Calculated properties

With DFT-r2SCAN, we obtain for MnCoAl2(110) (P4/mmm) (remark: on (110), next to Al and Mn) a r2SCAN E_act for surface dissociation of N2 (gas-phase initial state) of 0.90 eV, a N2 dissociation barrier relative to the adsorbed molecule at the r2SCAN level of 1.13 eV and an E_TS for N2 dissociation in r2SCAN of 0.896 eV.
Calculations on CaIr2GaGe(100) (I4mm) with DFT-r2SCAN (remark: on (100), next to Ca and Ir) yield a r2SCAN E_act for surface dissociation of N2 (gas-phase initial state) of 0.86 eV, a N2 dissociation barrier relative to the adsorbed molecule at the r2SCAN level of 1.76 eV, an E_TS for N2 dissociation in r2SCAN of 0.863 eV and an energy of dissociatively adsorbed N2 with adjacent fragments, using the r²SCAN functional of 0.38 eV.
With DFT-r2SCAN, we obtain for the (101) surface of TmPtGa (Pnma) (remark: on (101), next to Ga and Tm) a r2SCAN E_act for surface dissociation of N2 (gas-phase initial state) of 0.91 eV, a N2 dissociation barrier relative to the adsorbed molecule at the r2SCAN level of 1.36 eV and an E_TS for N2 dissociation in r2SCAN of 0.907 eV.
With DFT-r2SCAN, we obtain for Hf4MnZn3(001) (P4/mmm) (remark: on the Hf side of (001), with the saddle 2.95 eV below the gas) a r2SCAN E_act for surface dissociation of N2 (gas-phase initial state) of 0.00 eV.
Calculations on Na2MnAs2(010) (Ibam) with DFT-r2SCAN (remark: on (010), next to As, Mn and Na) yield a r2SCAN E_act for surface dissociation of N2 (gas-phase initial state) of 2.90 eV, a N2 dissociation barrier relative to the adsorbed molecule at the r2SCAN level of 3.04 eV, an E_TS for N2 dissociation in r2SCAN of 2.902 eV and an energy of dissociatively adsorbed N2 with adjacent fragments, using the r²SCAN functional of 1.24 eV.
Calculations on ordered FeGa0.2Al0.8(001) (P4/mmm) with DFT-r2SCAN (remark: on (001), next to Fe) yield a r2SCAN E_act for surface dissociation of N2 (gas-phase initial state) of 2.43 eV and an E_TS for N2 dissociation in r2SCAN of 2.431 eV.
With DFT-r2SCAN, we obtain for Nb5Mo(010) (C2/m) (remark: on (010), with the saddle 2.13 eV below the gas) a r2SCAN E_act for surface dissociation of N2 (gas-phase initial state) of 0.00 eV.